{"compound": "Pt3ZnB (platinum zinc boride)", "space_group": "R-3m", "system": "(0001)-oriented surface", "method": "DFT-r2SCAN", "electron work function [eV]": 5.18}
{"compound": "RbLiSe (rubidium lithium selenide)", "space_group": "P4/nmm", "method": "r2SCAN+rVV10", "r2SCAN phonon thermal conductivity in the a direction at room temperature from Boltzmann transport theory [W/mK]": 2.77, "b-axis lattice thermal conductivity at room temperature from the Boltzmann transport equation with r2SCAN [W/mK]": 2.77, "c-axis phonon thermal conductivity κph at room temperature (Boltzmann transport equation, r²SCAN meta-GGA) [W/mK]": 1.44, "κ-weighted median phonon MFP (r2SCAN, BTE, 300 K) [nm]": 15.2, "κL (avg., isotopically pure, 300 K, r2SCAN-BTE) [W/mK]": 2.38, "fractional four-phonon contribution to the inverse lifetime of heat-carrying phonons at room temperature from Boltzmann transport theory at the r2SCAN level [%]": 13.2}
{"compound": "TlZnAsO4", "space_group": "P21", "method": "DFT-r2SCAN", "enthalpy of formation [eV per atom]": -1.43}
{"compound": "imiterite Ag2HgS2", "method": "r2SCAN+rVV10", "minimum phonon wavenumber over q = 0 optical modes and cell-doubling modes (r²SCAN with a dispersion correction) [cm-1]": 21}
{"compound": "Ba5Cr5O14", "space_group": "P-3m1", "system": "(01-11) surface", "method": "DFT-r2SCAN", "specific surface energy [J m⁻²]": 0.87}
{"compound": "Ti2Nb3B6", "space_group": "Cmmm", "method": "DFT-r2SCAN", "net spin moment [Bohr magnetons per atom]": 0.00}
{"compound": "intermetallic HfRh2", "space_group": "Pnma", "method": "DFT-r2SCAN", "D_calc [g cm⁻³]": 13.45, "signed distance to the hull of all other phases (positive above) [meV/atom]": 19, "cohesion energy [eV per atom]": 6.62, "DOS at the Fermi level [per eV per atom]": 0.55}
{"compound": "BiAuO2", "space_group": "P21/m", "method": "MPB, on r2SCAN with the gap of HSE06", "lower wavelength bound of a waveguide's anomalous-dispersion regime [nm]": 771}
{"compound": "Tl2CdSnS4 (thallium cadmium tin sulfide)", "space_group": "I-42m", "method": "r2SCAN+rVV10", "bulk modulus [GPa]": 34}
{"compound": "BaZnBiF (barium zinc bismuth fluoride)", "space_group": "P4/nmm", "method": "r2SCAN+rVV10", "D_calc [g cm⁻³]": 7.28, "signed distance to the hull of all other phases (positive above) [meV/atom]": -19, "cohesion energy [eV per atom]": 3.76, "DOS at the Fermi level [per eV per atom]": 0.07}
{"compound": "intermetallic Hg4In3", "space_group": "P-1", "method": "r2SCAN, with independent particles", "film extinction coefficient at 365 nm": 3.30, "n_film(365 nm)": 0.80}
{"compound": "NdIr2B2 (neodymium iridium boride)", "space_group": "Fddd", "method": "DFT-r2SCAN", "bulk modulus [GPa]": 204}
{"compound": "Y6N5F", "space_group": "C2/m", "method": "isotropic Eliashberg theory in r2SCAN", "isotropic Eliashberg Tc (r2SCAN) [K]": 0.0}
{"compound": "Ag2Se", "space_group": "P212121", "system": "(001) surface", "method": "DFT-r2SCAN", "electron work function [eV]": 5.14}
{"compound": "Sb4O5Br2", "space_group": "P21/c", "method": "rev-vdW-DF2", "net spin moment [Bohr magnetons per atom]": 0.00}
{"compound": "LiNiAsO4", "space_group": "Imma", "method": "r2SCAN+U", "largest local moment [μ_B]": 1.70, "μ_0M_s [T]": 0.00, "E(lowest non-FM order) − E(FM) [meV per magnetic atom]": -11}
{"compound": "LiGe3SbTe5", "space_group": "R3m", "method": "HSE06+D3", "net spin moment [Bohr magnetons per atom]": 0.00}
{"compound": "ordered InAs0.25P0.75", "space_group": "Amm2", "method": "Boltzmann equation in r2SCAN+rVV10", "off-diagonal share of the lattice thermal conductivity at room temperature from r2SCAN Boltzmann transport [%]": 0.00, "r2SCAN+rVV10 anisotropy ratio (max/min) of the lattice thermal conductivity at room temperature": 1.12, "κ_lat along the lowest-conductivity axis (T = 300 K, r2SCAN+rVV10) [W/mK]": 32.59, "mean relative phonon linewidth at room temperature (dispersion-corrected r2SCAN) [%]": 0.6, "lattice thermal conductivity (κxx + κyy + κzz)/3 at room temperature (r2SCAN, BTE) [W/mK]": 33.90}
{"compound": "Li7NbO6 (lithium niobium oxide)", "space_group": "R3", "method": "r2SCANh", "ε∞": 3.28, "wavenumber of the lowest optical phonon at the Γ point [cm-1]": 189, "wavenumber of the highest vibrational mode at the Brillouin zone center with TO–LO splitting [cm-1]": 811}
{"compound": "NbVP (niobium vanadium phosphide)", "space_group": "Pnma", "system": "(101)-oriented surface", "method": "DFT-r2SCAN", "electron work function [eV]": 4.01}
{"compound": "intermetallic Ca3YPt4", "space_group": "Pm", "method": "r2SCAN, intrinsic part, bands filled at 300 K", "σSH (r2SCAN) [ħ/e S/cm]": 116, "r²SCAN intrinsic SHC for a spin current polarized along its flow direction [ħ/e S/cm]": 252}
{"compound": "Cd4BeS5 (cadmium beryllium sulfide)", "space_group": "I-4", "method": "the Bethe-Salpeter equation for an X-ray absorption spectrum (on r2SCAN's bands)", "BSE-calculated cross-section σ at the first peak of the beryllium K-edge NEXAFS spectrum [Mb]": 8.80}
{"compound": "bismuth telluride", "space_group": "Pnma", "method": "HSE06+D3", "calculated energy band gap [eV]": 0.70, "expt.": "Bi2Te3 (phase not stated): band gap = 0.15 eV (approximate value)"}
{"compound": "intermetallic Ni2Ga", "space_group": "P6_3/mmc", "system": "(0001)-oriented surface, no spin", "method": "DFT-r2SCAN", "remark": "perhaps lowered by a distortion", "specific surface energy [J m⁻²]": 1.76}